{"compound": "Ta5B2Ge", "space_group": "Fmmm", "system": "Hf substituting for Ta (4-fold site), 1 in 20", "method": "r2SCAN+SOC", "remark": "doubtful: it includes the strain energy of another functional's geometry", "energy of substitution [eV]": 1.02}
{"compound": "Ag₂RhF₈(100) surface", "space_group": "C2/m, #12", "system": "slab thickness = 4.8 Å", "method": "DFT-r2SCAN", "magnetic moment [μ_B/atom]": 0.27}
{"compound": "c-trizirconium tetranitride", "system": "Br_N defect, 1 out of 16", "method": "DFT-HSE06", "theoretical width of the largest electronic gap close to EF [eV]": 1.913, "theoretical HOMO-LUMO gap [eV]": 0.000, "measured": "undoped Zr3N4 (cubic (c-Zr3N4), I-43d): band gap = 1.6 eV"}
{"compound": "Fe2Ni7", "space_group": "P-31m", "system": "Mn substituting for Ni (next to 6 Fe and 6 Ni), 1 in 21", "method": "DFT-PBEsol", "energy of substitution [eV]": 0.48}
{"compound": "LaIrSbO", "space_group": "P4/nmm", "system": "(101) surface, 7.6 Å film", "method": "DFT-r2SCAN", "DOS near EF (about ±0.2 eV) [states/eV per atom]": 0.200}
{"compound": "Ta4Ru5Zn", "space_group": "P4/mmm", "system": "(110) surface, 8.9 Å film", "method": "r2SCAN+SOC", "remark": "doubtful: it includes the strain energy of another functional's geometry", "surface formation energy [J m-2]": 2.23}
{"compound": "SnInAu", "space_group": "F4̄3m, #216", "method": "PET-OMat-S (machine-learned potential)", "ΔEf [eV/atom]": -0.19}
{"compound": "MnCr₂", "system": "film, in (0001) orientation,, ~12 Å thick ({111} of the parent cubic lattice), outermost Cr replaced by W", "method": "DFT-PBEsol", "average nearest-neighbour interatomic distance [angstrom]": 2.398, "thickness between the outermost atoms [angstrom]": 11.39, "distance from a substituted site to the nearest host atom in the film [angstrom]": 2.404}
{"compound": "PdAgO3", "space_group": "Cmmm", "system": "C substituting for O (3-fold site), 1 in 18", "method": "DFT-r2SCAN", "DOS near EF (about ±0.4 eV) [states/eV per atom]": 0.336}
{"compound": "Ru₃V(101̄0) surface", "space_group": "P6₃/mmc, #194", "system": "slab thickness = 14.0 Å", "method": "DFT-r2SCAN", "DOS near EF (about ±0.2 eV) [states/eV per atom]": 1.223}
{"compound": "B2 VRu", "space_group": "Pm-3m", "system": "Cu substituting for V, 1 in 16", "method": "DFT-r2SCAN", "energy of substitution [eV]": -0.40}
{"compound": "silver tetracyanoborate", "space_group": "P4̄3m, #215", "system": "Cl_Ag defect, 1 out of 4", "method": "DD-r2SCANH", "theoretical width of the largest electronic gap close to EF [eV]": 6.916, "theoretical HOMO-LUMO gap [eV]": 6.916}
{"compound": "MnFe2PtNi2", "space_group": "P4mm", "system": "(110) surface, 5.6 Å film", "method": "DFT-PBEsol", "remark": "not the ground state; doubtful", "spin polarization around the Fermi energy [%]": -40.31}
{"compound": "Ag₆Pt₇", "space_group": "R3̄m, #166", "method": "r2SCAN+SOC", "remark": "doubtful", "DOS near EF (about ±0.4 eV) [states/eV per atom]": 0.488}
{"compound": "Sn₂Lu(001) surface", "space_group": "Cmcm, #63", "system": "slab thickness = 8.5 Å", "method": "PET-MAD-S 1.6 (machine-learned potential)", "surface formation energy [J m-2]": 0.98}
{"compound": "CuMoTiHf", "space_group": "P4mm, #99", "method": "DFT-PBEsol", "lowest zone-centre optic mode frequency (negative when imaginary) [cm^-1]": 108.3}
{"compound": "In₂Pd₄CaSr", "space_group": "P6̄m2, #187", "method": "DFT-HSE06", "DOS near EF (about ±0.4 eV) [states/eV per atom]": 0.396}
{"compound": "Sc2MnNiO6", "space_group": "P21/c", "method": "DFT-HSE06", "remark": "not the ground state", "theoretical band gap Eg [eV]": 3.29}
{"compound": "Ga4BP5", "space_group": "I-4m2", "system": "Sb substituting for P (site 2 of 3), 1 in 25", "method": "DFT-r2SCAN", "energy of substitution [eV]": 0.86}
{"compound": "NiPt₈(100) surface", "space_group": "I4/mmm, #139", "system": "slab thickness = 8.2 Å", "method": "EAM (force field)", "surface formation energy [J m-2]": 2.53}
{"compound": "Al₆RhIr₅(010) surface", "space_group": "Cmmm, #65", "system": "slab thickness = 6.3 Å", "method": "DFT-HSE06", "remark": "doubtful", "work function Φ [eV]": 5.01}
{"compound": "FeNb₃Ta₂", "space_group": "Cm, #8", "method": "PET-OMat-S (machine-learned potential)", "bulk modulus K [GPa]": 188}
{"compound": "In₂CuAgTe₄", "space_group": "I4̄2m, #121", "method": "DFT (LDA)", "remark": "doubtful: it includes the strain energy of another functional's geometry", "ΔEf [eV/atom]": -0.13}
{"compound": "La2Rh2In3", "space_group": "C2/m", "system": "(100) surface, 4.7 Å film", "method": "N12", "DOS near EF (about ±0.2 eV) [states/eV per atom]": 0.924}